First-principles data

Mg6Ge2Si [Immm, no. 71] by HSE06 → calculated band gap 0.52 eV
Li2Sn2S3 (lithium tin sulfide) [C2/c, no. 15] by HSE06 → calculated band gap 0.84 eV
NaGeSbO5 [C2/c, no. 15] by HSE06 → calculated band gap 4.23 eV
Na3PtIn3O8 [R-3m] by HSE06 → calculated band gap 3.53 eV